Simulation summary

Crystal & System & Functional & Remark & Result \\
\hline
GaN & vacancy–magnesium complex (V_Ga–Mg_Ga), net magnetization 3 μB (q = -1), 2 μB (q = -2) & DD-r²SCAN & the spin is unsure; the pair isn't bound at some charges; the carrier moves to other atoms on the way, and a lower barrier may exist; such barriers missed their lab check, and real ones can be far lower & Marcus barrier height for hole trapping at the defect with charge -2 0.86 eV \\
planar-constrained hexagonal h-Al0.75Sc0.25N doped with Si on 6.25% of cation sites and charge-balanced by 2.08% cation vacancies & -3% biaxial strain relative to the wurtzite phase's (0001) plane, one Al32Sc12Si3N48 SQS cell & GGA-PBEsol & not checked against measurements & a lattice parameter 3.122 angstrom; unit-cell edge c 4.668 angstrom \\
hafnon (HfSiO4) & hafnium-site zinc (Zn_Hf), charge -1, spin 1/2, about Cs symmetry, nucleus: Si with 4 O at 1.57 to 1.67 Å, 1.67 Å from the atom with the most spin & PBEsol on HSE06 geometries & this charge is never the stable one & Voronoi spin population of the atom -0.010 electrons \\
single Re atom on freestanding monolayer 1H-WSe2 with one W and three adjacent Se atoms removed from the upper face & adsorbed from above & r²SCAN+rVV10 & - & QTAIM charge of Re 0.26 e; μ_Re (Hirshfeld) 0.79 μB; total magnetic moment 1 μB; closest Re–Se distance 2.44 angstrom; closest Re–W distance 2.95 angstrom \\
bilayer In2S3 in the α-In2Se3 structure with oppositely polarized layers (tetrahedral sides inward, AcBbA BcCaB stacking) & with +2% biaxial strain applied, stacking notation starts at the bottom, capitals mark anions & optB86b-vdW & not checked against measurements; a layer's own planes slip at some shifts, so it may keep its form only by symmetry & valence-band maximum (VBM) vs. vacuum above the slab -7.196 eV; conduction band minimum relative to the top vacuum level -6.340 eV \\
threefold-coordinated Ge atom bonded to three Si atoms near the interface of strain-relaxed Si0.75Ge0.25(001) with SiO2 & 0.5 Å into the Si0.75Ge0.25 from interface 2, total charge 0, reaction: Ge-H → bare Ge + H in a nearby bond & r²SCAN & one path at one site in one model; more than one step, with one saddle converged; the products have a lower arrangement; only H's modes are counted; the same calculation in HSE06 missed its lab check & ZPE correction to the forward barrier (H) -0.063 eV; ZPE(TS) − ZPE(initial state), D isotope -0.045 eV; ΔE_ZPE,rev (H) -0.040 eV; ZPE correction to the reverse activation energy (D) -0.029 eV; ΔZPE of reaction for H -0.023 eV; change in reaction energy due to zero-point energy, deuterated -0.016 eV \\
carbon vacancy close to the interface between an Al2O3 overlayer and 4H-SiC(0001) & in 4H-SiC, 5.9 Å from interface 2 on the C face (000-1) facing Al2O3, bonded to 4 Si & r²SCAN & one site in one model; the same calculation in HSE06 missed its lab check & thermodynamic transition level ε(+2/+1) relative to the 4H-SiC valence band maximum 1.15 eV; thermodynamic transition level ε(+1/0) relative to the 4H-SiC valence band maximum 1.39 eV; thermodynamic transition level ε(0/-2) relative to the 4H-SiC valence band maximum 2.37 eV \\
am-Ga2O3 & O atom (bonded to 3 Ga; 3.26 Å from the defect) at interstitial H (charge -1; as a hydroxyl; nearest metals Ga at 2.4 Å, Ga at 2.4 Å, Ga at 2.6 Å, Ga at 2.6 Å and Ga at 2.6 Å) & HSE06 on r²SCAN geometries & such values missed their lab check; a learned potential made the glass; metals trap two of the electrons; includes a lasting rearrangement of the glass & NQCC C_Q for ¹⁷O 5.39 MHz \\
gas-phase reaction between MoO2Br2 and HF yielding the addition product MoO(OH)Br2F & - & transition-state theory with Eckart tunneling on PW6B95-D3(BJ)//ωB97X-D3(BJ) & not checked against measurements; may be far slower at low pressure & log₁₀[k_∞(100 °C)/(cm³ molec⁻¹ s⁻¹)] -21.5; log₁₀[k_∞(200 °C)/(cm³ molec⁻¹ s⁻¹)] -19.8; log₁₀[k_∞(300 °C)/(cm³ molec⁻¹ s⁻¹)] -18.6; log₁₀[k_∞(400 °C)/(cm³ molec⁻¹ s⁻¹)] -17.8 \\
an extra Sb atom in amorphous La2O3 & mean over cells' lowest sites & DD-PBE0 on r²SCAN geometries & not checked against measurements; a learned potential made the glass; this method may prefer other sites & transition level (3+/1+) above E_v 3.29 eV; transition level (1+/1−) above E_v 3.32 eV \\
hydroxylated α-cristobalite SiO2(101) (single silanols, 4.9 OH/nm²) & reaction O-Si(SiCl3)Cl(OH)* + H2O → O-Si(SiCl3)(OH)2* + HCl (co-reactant's ligand exchange; following O-H* + Si2Cl6 → O-Si(SiCl3)Cl2* + HCl and then O-Si(SiCl3)Cl2* + H2O → O-Si(SiCl3)Cl(OH)* + HCl; the grafted Si is bonded to one O of the surface; SiCl3 = trichlorosilyl), simulation cell of area 1.63 nm² & HSE06-D3(BJ)//r²SCAN+rVV10 with a ωB97M-V cluster correction & not checked against measurements & energy of adsorption of the unreacted species (exothermic taken as negative) -0.76 eV; ΔE_rxn (separated reactants → separated products) -0.08 eV; energy change on going from infinitely separated reactants to surface-bound products, before any desorb -0.36 eV; E_des of the gas-phase product 0.28 eV \\
amorphous Ga-Zn oxide (Ga:Zn = 2:1) & Ga atom (with a share of the trapped electrons; neighbours O at 1.90, 1.98, 2.03 and 2.18 Å; nearest metal Ga at 2.53 Å; 1.55 Å from the defect) at an O vacancy with one H 2.6 Å away (charge -1; as H on metal; the missing O was bonded to 3 Ga; the metals nearest to the vacant site are Ga at 1.4 Å, Ga at 1.6 Å, Ga at 2.2 Å, Ga at 3.4 Å and Zn at 3.4 Å) & r²SCAN & not checked against measurements; a learned potential made the glass; metals trap two of the electrons; without the cell's charged background, about 0.2 eV higher per unit of positive charge; with the core hole its sign may differ & initial-state Ga 1s core-level binding energy shift relative to the Ga average in the defect-free film 0.01 eV; initial-state gallium 1s core-electron binding energy minus that of the same atom without the defect 0.04 eV \\
adsorbed OC(O)CHCO on Rh(100) & - & RPBE//rev-vdW-DF2 & the same calculation in rev-vdW-DF2 missed its lab check & formation energy (gas-phase references: H2O, CH4, H2) 5.61 eV \\
a free-standing (101) film of 8 cation layers cut from polar orthorhombic (Pca21) ZrO2 & polar axis c, with 2 H2O taken up on each face and 1 × (H⁺ taken off on the positive face and H⁺ added on the negative face) per 37 Å² cell & LDA on r²SCAN+rVV10 geometries & not checked against measurements; the bare film is only metastable & reaction energy per cell of the bare film taking up H2O (negative when exothermic) -8.762 eV \\
AlN & aluminum-site tantalum (Ta_Al), charge 0, spin 1, about C3v symmetry, nucleus: Ta with 5 N at 2.04 to 2.65 Å, part of the defect and with the most spin & PBEsol on HSE06 geometries & - & Voronoi spin population of the atom 1.155 electrons \\
amorphous In2O3 capped with amorphous HfO2 & O atom (bonded to 4 In at 2.08 to 2.31 Å; 2.1 Å from the defect's centre; 3.2 Å into the amorphous In2O3 from the interface) at an O vacancy (charge +2; 1.3 Å into the amorphous In2O3 from the interface) in a stack & PBEsol ΔSCF on HSE06 geometries & atoms' shifts narrowly missed their lab check; one small model of the interface; includes a wider rearrangement of the stack & change in the same atom's O 1s binding energy on introducing the defect 0.97 eV; O 1s ΔBE, initial-state part (with defect minus without, same atom) 1.13 eV; O 1s ΔBE, final-state part (with defect minus without, same atom) -0.16 eV \\
gas-phase formation of RuOBrF3 and HF from RuOF4 and HBr by protonolysis & - & r²SCAN-D4//ωB97X-D3(BJ) & the same calculation in ωB97M-V missed its lab check on transition metals' reaction enthalpies & Δ_rH(298 K) -48.9 kJ mol⁻¹ \\
Hf–O bond cleavage in Hf(OH)3-OHf(OH)3 (a cluster model of HfO2) by H3PO4 in aqueous solution & 3 extra explicit H2O, [etchant] = 1 M, incoming ligand coordinates to the metal first & PBE0-D3(BJ)/SMD//B3LYP-D4 & this method missed its lab check; includes the metal's uptake of water; the metal may hold too few waters; forms with a further bridge, which can be much lower, were left out & ΔG_RC relative to isolated reactants (T = 25 °C) -93.1 kJ mol⁻¹; Gibbs free energy change at 25 °C from the separated reactants to transition state 1 (Hf-O bond-forming step) -80.1 kJ mol⁻¹; Gibbs free energy change from the separated reactants to the bond-intact intermediate bearing a new non-water ligand on the metal center at 25 °C -125.8 kJ mol⁻¹; G(TS2) − G(separated reactants) for the Hf–O bond-breaking step at 25 °C -90.5 kJ mol⁻¹; ΔG of the product complex vs. separated reactants (25 °C) -95.6 kJ mol⁻¹ \\
gaseous NbO(OH)(OiPr)2 & name: hydroxodiisopropoxooxoniobium & ωB97M-V//ωB97X-D3(BJ) & - & weight of Nb-centered 4d orbitals in the relaxed anion's excess-electron orbital 62 %; weight of O-centered 2p orbitals in the relaxed anion's excess-electron orbital 18 %; weight of Nb-centered 5s orbitals in the relaxed anion's excess-electron orbital 13 %; excess-electron MO fraction outside the free atoms' occupied AO shells (optimized anion) 4 %; r_rms (added-electron orbital, anion at its optimized geometry) 1.7 angstrom \\
H-elimination step cyclo[CCH2CH2CCHCH2CHCH]* → cyclo[CCCH2CH2CCHCH2CH]* + H* on an Ir(100) slab & - & harmonic transition-state theory on optB88-vdW//rev-vdW-DF2 & the same calculation in rev-vdW-DF2 missed its lab check on barriers & decadic logarithm of the forward rate coefficient in s⁻¹ at 200 °C 12.0; decadic logarithm of the forward rate coefficient in s⁻¹ at 300 °C 12.2; decadic logarithm of the forward rate coefficient in s⁻¹ at 400 °C 12.4; lg(k_rev/s⁻¹) at 300 °C, site-normalised, unit coverages 7.2 \\
C-doped BAs (F-43m, 3.12% of B sites substituted, 1.1×10²¹ cm⁻³) & neutral dopants on a regular lattice, r2SCAN cell of the dopant-free crystal, SOC off & TASK on r²SCAN geometries & not checked against measurements; its carriers are neither clearly free nor bound & ΔE_VBM (doped minus undoped, host cores aligned) -0.073 eV; spectral weight retained by the valence band edge 99 %; fraction of the valence band edge state on carbon 1.5 %; conduction-band shift ΔE_c relative to the undoped crystal, aligned at the host cores -0.145 eV; Bloch spectral weight of the CB edge 89 %; C character at the bottom of the conduction band 6.4 % \\
O vacancy near the interface of amorphous SiO2 on monolayer MoS2 & 8.0 Å into the amorphous SiO2 from interface 1, total charge +1, reaction: Si-H-Si → Si-Si + H on a nearby anion & HISS & one path at one site in one model; may include a change elsewhere in the stack; not checked against measurements & activation energy of the forward reaction 2.74 eV \\
interstitial Mg atom in a-SiOₓ (x = 1.75) & midgap Fermi level & HSE06 on r²SCAN geometries & not checked against measurements; the glass is a bond-switching model; no lower charge was tried & ground-state charge state 0.00 e \\
initially clean TiN(100) in which N is replaced by 2 O, 8.4 per square nanometre & recoil ejection of TiO from the surface, Ti at z_top − 2.55 Å (z_top = highest atom), TiO kicked as one unit along the outward normal with its shared ligands, bonded to the surface via 1 Ti-N, 3 Ti-O and 2 O-Ti, A = 0.71 nm², T = 0 K, 12.57 eV recoil, single trajectory & r²SCAN molecular dynamics & - & change in potential energy ΔU at t = 99.55 fs 9.59 eV; change in potential energy ΔU at t = 127.61 fs 9.72 eV; change in potential energy ΔU at t = 155.68 fs 9.64 eV; change in potential energy ΔU at t = 189.37 fs 10.05 eV \\